DFT results

perovskite-type CaTiO3 incorporating 1 Y on the Ti sublattice and 1 H in the interstices per 8 formula units, most stable of the configurations tested, unstressed, P1 space group by r²SCAN+rVV10 (remark: not checked against measurements) -> average Ca–ligand bond length 2.449 Å, shortest bond distance involving calcium 2.264 Å, ECN of Ca 7.1, greatest distance of any Ca atom from its ideal site 0.45 Å, average Ti–ligand bond length 1.938 Å, shortest bond distance involving titanium 1.823 Å
defect pyrochlore CaGeO3, stress-free, space group Fd-3m by r²SCAN+rVV10 (remark: not checked against measurements; the defect-pyrochlore cell's phonons weren't tested) -> average Ca–ligand bond length 2.403 Å, ECN of Ca 6, average Ge–ligand bond length 1.899 Å, ECN of Ge 6
perovskite CaTiO3 with 2 Ga for Ti and 1 O vacancy in 8 formula units, lowest arrangement found, stress-free, space group Pm by r²SCAN+rVV10 (remark: not checked against measurements) -> average Ca–ligand bond length 2.457 Å, shortest bond distance involving calcium 2.274 Å, ECN of Ca 7.3, greatest distance of any Ca atom from its ideal site 0.28 Å, average Ti–ligand bond length 1.953 Å, shortest bond distance involving titanium 1.920 Å
perovskite CaTiO3, (001) film at +2% biaxial strain, space group Pmn21 by r²SCAN+rVV10 (remark: not checked against measurements) -> average Ca–ligand bond length 2.485 Å, shortest bond distance involving calcium 2.306 Å, ECN of Ca 7.7, greatest distance of any Ca atom from its ideal site 0.26 Å, average Ti–ligand bond length 1.948 Å, shortest bond distance involving titanium 1.885 Å
perovskite CaTiO3:Sn (7 Sn_Ti per 8 f.u.), single quasirandom supercell with P-1 symmetry at zero stress by r²SCAN+rVV10 (remark: not checked against measurements) -> average Ca–ligand bond length 2.433 Å, shortest bond distance involving calcium 2.301 Å, ECN of Ca 6.7, greatest distance of any Ca atom from its ideal site 0.34 Å, average Sn–ligand bond length 2.058 Å, shortest bond distance involving tin 2.046 Å